Computed values

crystal  symmetry  system  method  remark  average electron effective mass [m₀]
Zn5S3Te2  C2  +2% uniaxial strain along [010]  DFT (PBEsol)  -  0.12
Sc2GaAlN4  R3m  at 6 GPa  DFT-LDA  -  0.35
rhombohedral ordered ZnS0.6Se0.4  R3m  -  r²SCAN+rVV10  -  0.17
orthorhombic In2SrSe4  Cccm  -  PBEsol+D3(BJ)  -  0.19
rhombohedral InGaO3  R32  -  r2SCAN meta-GGA  -  0.21
SrPbTi2O6  Pmm2  -  DFT (PBEsol)  doubtful  0.67
orthorhombic AlGa2As3  C222  -  DFT (PBE)  -  0.04
ordered MoS1.5Se0.5  -  2D form  DFT (PBEsol)  -  0.52
tetragonal TiZrPb2O6  P4mm  under biaxial strain of +2.4% in the (001) plane, other dimensions fixed  DFT (PBEsol)  doubtful  0.90
RbLiSO  P3m1  -  DFT (PBE)  -  0.97
monoclinic Al2GaYN4  C2/m  ε = +1% along [100], all other strain components zero  DFT (PBEsol)  -  0.44
rhombohedral SnSi6C7  R3m  -  GFN1-xTB (tight binding)  -  0.82
triclinic Na2H4NiSe2O10  P-1  -  DFT (PBE)  doubtful: the differences between the cells may be largely numerical noise or rounding  4.28
GaIn5Se6  -  2D form, under an in-plane biaxial strain of -1.5%  r2SCAN meta-GGA  -  0.20
Mg2Cd2Zn3S7  R3m  -  DFT (PBE)  -  0.19
monoclinic In2GeSiO7  Cm  (010) in-plane biaxial strain of +2.4%  SCAN  -  0.29